DFT results

With r2SCAN molecular dynamics, we obtain for one impact of a neutral 25 eV H atom on adsorbate-free buckled-dimer Si(100)-p(2×2) surface (normal incidence, impact parameters 1.79 Å to top-layer Si and 0.84 Å to Si at depth 1.4 Å, slab at 0 K, depth measured from the topmost host atom, positive inward) (remark: the pseudopotentials make the closest collision's repulsion too low; one trajectory, not a mean) a kinetic energy of the substrate at t = 0.1 fs of 0.00 eV, a kinetic energy of the substrate at t = 1 fs of 0.00 eV, a kinetic energy of the substrate at t = 1.9 fs of 0.00 eV, a kinetic energy of the substrate at t = 2.8 fs of 0.00 eV, a kinetic energy of the substrate at t = 3.7 fs of 0.00 eV and a kinetic energy of the substrate at t = 4.6 fs of 0.01 eV.
With r2SCAN molecular dynamics, we obtain for one impact of a neutral 50 eV Ar atom on restructured variant of non-crystalline Si3N4 carrying both NH and F (projectile launched perpendicular to the surface, aimed to miss hydrogen 1.0 Å deep by 0.33 Å and nitrogen 1.8 Å deep by 0.78 Å, 0 K substrate, depths taken from the highest host atom, negative above it) (remark: one trajectory, not a mean; a learned potential made the glass) a kinetic energy of the substrate at t = 24 fs of 12.59 eV, a kinetic energy of the substrate at t = 30.1 fs of 13.64 eV, a kinetic energy of the substrate at t = 44.2 fs of 15.48 eV, a kinetic energy of the substrate at t = 77.4 fs of 21.52 eV, a kinetic energy of the substrate at t = 198.6 fs of 13.88 eV and a kinetic energy of the substrate at t = 279.6 fs of 12.33 eV.